Calculated properties

Q: What does PBEsol give for In4GaAlN6 (Cm, No. 8) (uniaxial strain ∥ [001]: +2%)?
A: The E(ε) − E(0) is 2.867 meV atom⁻¹ and the σ_uniaxial (tensile > 0) is 3.391 GPa.

Q: What does revPBE+D3(BJ) give for CsPbSnI5 (Fmmm) (+1% uniaxial strain along [010])?
A: The E(ε) − E(0) is 0.435 meV atom⁻¹ and the σ_uniaxial (tensile > 0) is 0.333 GPa.

Task: estimate the PET-MAD-S 1.6 (machine-learned potential) result for cubic diamond (carbon) ((001) biaxial strain, ε∥ = +1%, ε⊥ = 0).
Answer: E(ε) − E(0) 3.741 meV atom⁻¹ and mean in-plane normal stress in the tension-positive convention 10.63 GPa

Q: What does PET-OMAD-S (machine-learned potential) give for Pb5SnS4Se2 (C2/m, No. 12) (uniaxial strain ∥ [010]: +3%)?
A: The E(ε) − E(0) is 3.156 meV atom⁻¹ and the σ_uniaxial (tensile > 0) is 1.286 GPa.

Q: What does MACE-MPA-0 (machine-learned potential) give for SiGe (P21/m, No. 11) (ε_biax = -1% in the (001) plane)?
A: The E(ε) − E(0) is 2.281 meV atom⁻¹ and the mean in-plane normal stress in the tension-positive convention is -1.700 GPa.

Task: estimate the SevenNet-l3i5 (machine-learned potential) result for AlInGa4N6 (Cm, No. 8) (sheared by +0.75% between the [100] and [010] axes).
Answer: E(ε) − E(0) 0.179 meV atom⁻¹ and shear stress σs 0.630 GPa

Q: What does SevenNet-0 (machine-learned potential) give for Hf3Co4Ni2Si6 (F222, No. 22) ((001) biaxial strain, ε∥ = +1%, ε⊥ = 0)?
A: The E(ε) − E(0) is 3.283 meV atom⁻¹ and the mean in-plane normal stress in the tension-positive convention is 3.815 GPa.

Q: What does MACE-MPA-0 (machine-learned potential) give for Ba2TiPbO6 (Amm2, No. 38) (sheared by +4.5% between the [001] and [010] axes)?
A: The E(ε) − E(0) is 3.262 meV atom⁻¹ and the shear stress σs is 1.492 GPa.

Q: What does PET-OMat-S (machine-learned potential) give for Re2MoO9 (P4/mmm, No. 123) ((110) biaxial strain, ε∥ = +4.5%, ε⊥ = 0)?
A: The E(ε) − E(0) is 75.77 meV atom⁻¹ and the mean in-plane normal stress in the tension-positive convention is 15.10 GPa.

Q: What does GFN1-xTB (tight binding) give for fluorite-type cobalt disilicide (Fm-3m, No. 225) (ε_biax = -3% in the (001) plane)?
A: The E(ε) − E(0) is 11.23 meV atom⁻¹ and the mean in-plane normal stress in the tension-positive convention is -4.038 GPa.

Task: estimate the PET-MAD-S 1.6 (machine-learned potential) result for In7P4As3 (Cm, No. 8) (ε_biax = +1.2% in the (001) plane).
Answer: E(ε) − E(0) 2.671 meV atom⁻¹ and mean in-plane normal stress in the tension-positive convention 1.342 GPa

Task: estimate the PET-OMat-S (machine-learned potential) result for CuAu-ordered Ga2AsSb (P-4m2, No. 115) (ε_biax = +3% in the (001) plane).
Answer: E(ε) − E(0) 11.96 meV atom⁻¹ and mean in-plane normal stress in the tension-positive convention 2.283 GPa